DFT results

[r2SCAN+rVV10] amorphous SiO2 with 4.1 OH per nm², reaction [C4H10O2Si]H* + HfCl4 → [C4H10O2Si]HfCl3* + HCl at a full inhibitor layer of butyltrihydroxysilane (bound by Si(nBu)(OH)3 + H* → SiC4H11O2* + H2O; 2.8 per nm²), 1.45 nm² cell (remark: one patch of a glass that a learned potential made; the slab has a lower form): reacting H-Cl distance at the transition state = 1.40 Å, reacting Hf-O distance at the transition state = 2.04 Å, reacting O-H distance at the transition state = 1.42 Å, reacting Hf-Cl distance at the transition state = 2.86 Å
[r²SCAN] amorphous phase of InGaZnO4 (270 K/ps quench), Ga atom (bonded to 4 O at 1.78 to 1.86 Å), no defects, quench #7 (remark: such values missed their lab check; a learned potential made the glass): quadrupole coupling C_Q of ⁷¹Ga = -15.0 MHz, field-gradient asymmetry η = 0.03